Calculated properties

r2SCAN + SOC gives electrons in Ca4Ti3O10 (space group Pbca) a Seebeck coefficient at 600 K (doping 1e+18 per cm³) of -648 μV/K, a Seebeck coefficient at 600 K (doping 1e+19 per cm³) of -450 μV/K, a Seebeck coefficient at 600 K (doping 1e+20 per cm³) of -255 μV/K and a Seebeck coefficient at 600 K (doping 1e+21 per cm³) of -87 μV/K.

r²SCAN gives Au-197 Mossbauer data on ScZrAu2Ga2 (space group P-6m2) a quadrupole splitting (Au) of 2.07 mm/s, a field gradient Vzz (Au) of 19.5 ×10²¹ V/m² and a field gradient's asymmetry (Au) of 0.00.

r2SCAN with independent particles and G0W0's gap, where absorption reaches 1 per μm gives rutile TiO2 (space group P42/mnm) (r2SCAN-optimized structure) a calculated optical gap of 3.71 eV. Measurements on it find a band gap of 3.0 eV (rutile, direct).

r2SCAN + SOC gives MnGeOTe (space group P21/m) an orbital moments (spins along b, Mn) of 0.031 μB and an orbital moments (spins along [−0.61 0 1], Mn) of 0.029 μB.